compound  space group  case  functional  remark  ⁶⁹Ga quadrupole coupling constant [MHz]  Voronoi atomic spin population ρ [electrons]
monoclinic gallium(III) oxide  -  O–Si complex (Oᵢ–Si_Ga), charge 0, spin 1/2, on the Ga site with 4 O at a mean 1.84 Å, about C1 symmetry, nucleus: Ga with 6 O at 1.93 to 2.12 Å, 2.6 Å from the atom with the most spin  r2SCAN on HSE06 geometries  this charge is never the stable one  -15.0  -0.003
wurtzite gallium nitride  P6₃mc, #186  Ti in an interstitial position (Tiᵢ), charge +2, spin 1, about C3v symmetry, nucleus: Ga with 4 N at 1.93 to 2.00 Å, 3.94 Å from the atom with the most spin, mean of 3 alike  DD-PBE0 on HSE06 geometries  -  15.4  0.001
IGZO (InGaZnO₄)  P2/m, #10  H–vacancy complex (Hᵢ–V_In), Ga and Zn ordered in rows, charge -1, spin 1/2, on the In site with 6 O at a mean 2.19 Å, about Cs symmetry, nucleus: Ga with 5 O at 1.87 to 2.17 Å, 3.7 Å from the atom with the most spin, mean of 2 alike  r2SCAN on HSE06 geometries  -  9.42  -0.001